Calculated properties

Within PBE+D3, a neutral phosphorus antisite on the silicon site in Si3P4 (space group I-43d) (28-atom simulation cell, Si-rich chemical potentials) (remark: doubtful: it includes the strain energy of another functional's geometry) is found to have an E_form of 0.6 eV.
WAlBi (space group I4mm) was studied in PBE, where its a equals 3.523 Å, its unit-cell edge length c equals 9.154 Å, its volumetric mass density equals 12.27 g/cm3, its average nearest-neighbor distance equals 2.804 Å and its average distance between Bi and its 10 nearest neighbours equals 2.981 Å.
Ru3RhAl4 (space group Im-3m) was studied in vdW-DF-cx, where its N(E) within ~0.4 eV of EF equals 0.654 states/eV per atom.
A sheet of MgZnBr4 (space group P2/m) (2 layers) was studied in PBE+D4, where its CBM depth below vacuum equals 3.7 eV.
Within PBE, a neutral selenium vacancy in wurtzite zinc(II) selenide (in-plane strain: +2% biaxial, plane: (0001), cell size: 36 atoms, μ_Se at the Se-rich limit) is found to have an E_form of 3.4 eV.
Within HSE06@PBE, the (100) NaInSeTe surface (space group C2/m) (4.0 Å thick) is found to have a theoretical minimum direct energy gap of 3.115 eV.
Within PBE, the (10-10) WSiC2 surface (space group P63mc) (10.8 Å thick) is found to have an electron work function of 4.3 eV.
A sheet of Hf2TiS6 (space group C2/m) (2-layer-thick film) was studied in r2SCAN+D3(BJ), where its ionization energy equals 6.5 eV.
Within PBEsol, In2GaAl3P5N (space group P31m) (remark: doubtful: it includes the strain energy of another functional's geometry) is found to have a formation energy referenced to the P31m phases of In2GaAl3N6 and In2GaAl3P6 of 54.58 meV/atom.
Within PBE, the (110) thortveitite-type indium digermanate surface (space group C2/m) (15.9 Å thick) is found to have a specific surface energy of 0.8 J m⁻².
Carbon replacing nitrogen (site 1 of 2) in Sc2GaN3 (space group Immm) (1/15 substitution) was studied in PBEsol (remark: doubtful), where its net spin magnetic moment per cell equals 0.244 μ_B and its maximum local spin moment equals 0.046 μ_B.
Within PBE, NaLiCdSiO4 (space group Pmm2) (remark: doubtful: it includes the strain energy of another functional's geometry) is found to have a formation energy referenced to the Pmm2 phases of Li2CdSiO4 and Na2CdSiO4 of -6.138 meV/atom.
Within PBE+D3, Sn5C4Ge (space group I-4) is found to have a theoretical bandgap of 0.2 eV.
A neutral hydrogen interstitial defect in Ti2SSe3 (space group P3m1) (24-atom cell, μi = μi(pure element)) was studied in LDA (remark: doubtful: it includes the strain energy of another functional's geometry), where its E_form equals 0.4 eV.
Cd3ZnSe4 (space group P3m1) was studied in HSE06@PBE, where its theoretical bandgap equals 1.5 eV.
the (100) In5P3As2 surface (space group Imm2) (6.4 Å thick) was studied in PBE, where its specific surface energy equals 0.6 J m⁻².
CoCu5 (space group R-3m) was studied in WC, where its N(E) within ~0.4 eV of EF equals 0.793 states/eV per atom, its near-EF spin polarization equals -58.04 % and its maximum local spin moment equals 1.485 μ_B.
A neutral In-on-Ga antisite in LuIn2GaO6 (space group R3) (40-atom cell) was studied in PBE, where its theoretical widest band gap in the vicinity of the Fermi level equals 1.944 eV and its theoretical energy gap between occupied and unoccupied states equals 1.944 eV.
The (100) surface of AgCuAs2S2 (space group Pmn21) (7.6 Å film) was studied in PBEsol, where its N(E) within ~0.2 eV of EF equals 0.327 states/eV per atom.
Within PBE, the (11-20) zirconium monotelluride surface (space group P-6m2) (3.8 Å thick) is found to have a specific surface energy of 0.9 J m⁻².
Within PBEsol, GaAlN2 (space group P3m1) is found to have an E_f of -1.1 eV/atom.
Pb4HfZrSn2O12 (space group Amm2) was studied in PBEsol, where its hole eff. mass (directional harmonic avg.) equals 0.616 m0.
A sheet of W2MoS6 (space group Cm) (1 layer thick) was studied in PBE+D3(BJ), where its CBM depth below vacuum equals 3.9 eV.
the (0001) alpha-titanium surface (space group P63/mmc) (6.9 Å thick) was studied in PW91, where its N(E) within ~0.2 eV of EF equals 2.053 states/eV per atom.